Computed values

formula & symmetry & system & theory & remark & result \\
\hline
Hf₃Ir₂RhAl₃(10-10) surface & P-62m, No. 189 & t_film = 6.2 Å & MACE-MPA-0 (machine-learned potential) & - & surface energy 1.99 J/m² \\
CaZnGa₃ & I-4m2, No. 119 & point defect V_Ga⁰ (5-fold site), simulation box of 25 atoms & DFT-r2SCAN & - & DOS near EF (about ±0.4 eV) 0.295 states/eV per atom \\
Sc₂As(101) surface & P4/nmm, No. 129 & t_film = 13.9 Å & DFT-r2SCAN & - & DOS near EF (about ±0.2 eV) 1.035 states/eV per atom \\
Ba₂SrWO₆ & C2/m, No. 12 & point defect Se_O (5-fold site), on 1 of 24 sublattice sites & DFT-r2SCAN & - & substitution energy E_sub 3.74 eV \\
Co₃RhCu₄Al₈ & Imm2, No. 44 & - & PET-OMat-S (machine-learned potential) & - & formation enthalpy -0.45 eV/atom \\
Rb₂K₂CdP₂(11-20) surface & R-3m, No. 166 & t_film = 8.7 Å & DFT-r2SCAN & - & electron affinity χ 2.16 eV \\
HfAu5 & C2/m & (100) surface, 4.4 Å film & DFT-r2SCAN & - & DOS near EF (about ±0.2 eV) 0.421 states/eV per atom \\
pyrite-type SnN₂(001) surface & - & t_film = 7.6 Å & DFT-r2SCAN & - & surface energy 1.65 J/m² \\
La₃GeS₂(100) surface & Immm, No. 71 & t_film = 8.5 Å & DFT-HSE06 & - & electron work function 2.66 eV \\
Au₂Cu₃InSn₆(10-10) surface & P-3m1, No. 164 & t_film = 3.7 Å & HSE12 & doubtful & DOS near EF (about ±0.2 eV) 0.320 states/eV per atom \\
SrI₂(010) surface & Pbca, No. 61 & t_film = 7.6 Å & DFT-HSE06 & - & VBM depth below vacuum 7.06 eV \\
FrLiWO₄ & I-4, No. 82 & point defect V_Li⁰, simulation box of 28 atoms & HSE12 & - & calculated largest gap near EF 5.961 eV; calculated E_gap (HOMO-LUMO) 0.000 eV; total spin magnetic moment of the cell 1 Bohr magnetons; largest atomic spin magnetic moment 0.120 Bohr magnetons \\
RhPS & P213 & - & DFT-HSE06 & - & 50th-percentile optical transition energy 4.790 eV \\
Ca₅NbN₄F₂ & Amm2, No. 38 & point defect Bi_Nb, on 1 of 4 sublattice sites & DFT-HSE06 & doubtful: the cells may differ in a second way, such as a distortion that only some of them made, so their differences needn't come from the stated change & DOS near EF (about ±0.4 eV) 0.108 states/eV per atom \\
Nb₃S₄ & P-3m1, No. 164 & point defect Sb_Nb (site 1 of 2), on 1 of 12 sublattice sites & HSE06+D3(BJ) & - & DOS near EF (about ±0.4 eV) 0.232 states/eV per atom \\
BaPdCu₅P₂ & P4/mmm, No. 123 & - & AM05 & - & DOS near EF (about ±0.4 eV) 0.358 states/eV per atom \\
Y₄AsSe₃ & I4/mmm, No. 139 & point defect S_Se (site 1 of 2), on 1 of 12 sublattice sites & DFT-r2SCAN & - & substitution energy E_sub -0.38 eV \\
NbPtGe & Pnma, No. 62 & - & DFT-PBEsol & - & incompressibility 216 GPa \\
Hf₄ZrCu & P4/mmm, No. 123 & point defect Ti_Zr, on 1 of 4 sublattice sites & AM05 & doubtful: it includes the strain energy of another functional's geometry & substitution energy E_sub 0.23 eV \\
CaMgIn(100) surface & P4/nmm, No. 129 & t_film = 13.4 Å & r2SCAN+SOC & doubtful & DOS near EF (about ±0.2 eV) 0.475 states/eV per atom \\
CsSrF3 & P4/mbm & neutral Cs interstitial, 30-atom cell & r2SCAN+D4 & doubtful: the moment doesn't fit the electron count, so bands are partly filled on this k-mesh & total spin magnetic moment of the cell 0.889 Bohr magnetons; largest atomic spin magnetic moment 0.114 Bohr magnetons \\
Ti₄SiC₂S & P-6m2, No. 187 & point defect B_C, on 1 of 8 sublattice sites & HISS & - & DOS near EF (about ±0.4 eV) 0.255 states/eV per atom \\
Fe₄Pt₂Pd₃(001) surface & C2/m, No. 12 & t_film = 15.3 Å & DFT-PBEsol & - & DOS near EF (about ±0.2 eV) 0.806 states/eV per atom; spin polarization around the Fermi energy -53.95 %; largest atomic spin magnetic moment 3.135 Bohr magnetons \\
MnAt₂ & C2/m, No. 12 & point defect Cuᵢ⁰, simulation box of 36 atoms & DFT-HSE06 & - & calculated largest gap near EF 1.961 eV; total spin magnetic moment of the cell 1 Bohr magnetons; largest atomic spin magnetic moment 4.563 Bohr magnetons \\